First-principles data

crystal & symmetry & case & theory & remark & density of electronic states g(E) within roughly 0.4 eV on either side of the Fermi level [states/eV per atom] \\
\hline
AgAu & P$\bar{3}$m1 & neutral Au antisite on the Ag site, 36-atom cell & r2SCAN+D4 & doubtful & 0.322 \\